DFT results

Calculations on an O atom (bonded to 1 In, 1 Ga and 1 Zn at 1.83 to 2.10 Å) in amorphous InGaZnO4 generated with a cooling rate of 3 K/ps (pristine structure from quench run 4) with HSE06 on r2SCAN geometries (remark: such values missed their lab check; a learned potential made the glass) yield a quadrupole coupling C_Q of ¹⁷O of 3.71 MHz.